Computed values

MnIrZn4 in No. 12, uniaxial [100] strain of +1.5% | DFT (PBEsol) | net spin moment 0.00 μ_B/atom